Calculated properties

| Crystal | Space group | Functional | Result |
|---|---|---|---|
| SrLaMnWO6 | I-4 | r²SCAN+U | hole mass (in the ab plane) 2.9 m_e |
| C6H4CuN4O2 | P212121 | r²SCAN+rVV10 | hole mass (along a) 5.2 m_e; hole mass (along b) 37 m_e |